Calculations on Cl bound to the Si vacancy in orthorhombic titanium disilicide (space group Fddd) (Cl adjacent to 5 Ti and 9 Si, including the cost of creating the vacancy, HCl as Cl source with H2 as by-product, elemental reservoir for the removed Si) with r²SCAN (remark: not checked against measurements) yield a solution energy (without zero-point energy) of 1.99 eV and a solution energy (with zero-point energy) of 1.99 eV.
Calculations on an isolated pair of neutral H and Kr atoms (lowest electronic state found, spin-unrestricted) with scalar-relativistic r2SCAN yield an expectation value of S² (0.05 Å apart) of 0.75, an expectation value of S² (0.07 Å apart) of 0.75, an expectation value of S² (0.1 Å apart) of 0.75, an expectation value of S² (0.125 Å apart) of 0.75, an expectation value of S² (0.15 Å apart) of 0.75 and an expectation value of S² (0.2 Å apart) of 0.75.
With HSE06-D3(BJ)//r2SCAN+rVV10, we obtain for the reaction SiCl2(g) + Cl* → SiCl3* (insertion in a surface bond) at a surface Si atom on chlorine-covered silicon (001)-2×1 surface with a single subsurface carbon atom immediately under the reacting site (2.36 nm² surface cell) (remark: not checked against measurements) an adsorption energy before reaction (negative if bound) of -0.40 eV and a reaction energy (from the separated reactants to the product) of -1.44 eV.
With a collision-limit estimate on ωB97M-V//PBE0-D3(BJ), we obtain for the gas-phase reaction CoCp(cod) → CoCp + cod (cod: 1,5-cyclooctadiene) (remark: not checked against measurements; unsure, as CCSD(T) disagrees) a log10 of an upper bound on the high-pressure rate constant in s⁻¹ (200 °C) of -4.7, a log10 of an upper bound on the high-pressure rate constant in s⁻¹ (300 °C) of -0.4 and a log10 of an upper bound on the high-pressure rate constant in s⁻¹ (400 °C) of 2.7.
With RPBE, we obtain for an ordered alloy with Al on 1 of 16 Si sites in Si (space group Fd-3m) (neutral Si15Al cell of symmetry F-43m, in shear on (111) along [11-2], other stresses relaxed) a true shear stress (at 1.4% shear strain) of 0.50 GPa, a true shear stress (at 3.5% shear strain) of 1.25 GPa, a true shear stress (at 7% shear strain) of 2.55 GPa, a true shear stress (at 10.5% shear strain) of 3.81 GPa, a true shear stress (at 14% shear strain) of 4.95 GPa and a true shear stress (at 17.5% shear strain) of 5.83 GPa.
Calculations on an ordered monolayer of the phosphonic acid C6H7O3P (R-PO(OH)2 → RPO3H* + ½ H2, R = phenyl) on bare Au(111) surface (packing density 3.43 molecules/nm², 1 per supercell) with rev-vdW-DF2 (remark: not checked against measurements; without the herringbone reconstruction) yield a reaction energy per molecule (from the uncoated surface and the gas, negative if favourable) of -0.65 eV, a reaction energy per area (from the uncoated surface and the gas, negative if favourable) of -2.2 eV/nm² and a work function of the uncoated surface of 5.46 eV.
Calculations on the aqueous conversion of [Ce(C6H5O7)(H2O)6] (tricapped trigonal prismatic, doublet, ligand bound by 1 alcohol OH and 2 carboxyl O, protonated at coordinated alcohol O) to [Ce(C6H5O7)(H2O)5] (dodecahedral, doublet, ligand bound by 1 alcohol OH and 2 carboxyl O, protonated at coordinated alcohol O) (balanced by liquid water; ligand, in any protonation state: citrate) with ωB97M-V/SMD//B3LYP-D4 with 12 explicit outer waters and a learned potential's vibrations (remark: not checked against measurements; unsure by about 10 kJ/mol) yield a standard Gibbs energy change at 25 °C of 10.0 kJ/mol.
Calculations on the reaction Ru(EtCp)2 → C14H17Ru* + H* (by C-H scission, on the surface's metal atoms; Ru(EtCp)2 = bis(ethylcyclopentadienyl)ruthenium) at a full inhibitor layer of trimethoxy(propyl)silane (bound by Si(nPr)(OMe)3 → SiC5H13O2* + CH3O*; 1.7 per nm²) on TiN (100), bare (1.78 nm² supercell) with rev-vdW-DF2//r2SCAN+rVV10 (remark: not checked against measurements; from a constrained structure, not a true saddle; other bonds change too) yield a transition-state energy (relative to the separated reactants) of 1.75 eV and a shift of the transition-state energy by the inhibitor (inhibited less uninhibited surface, each at its best site) of 1.26 eV.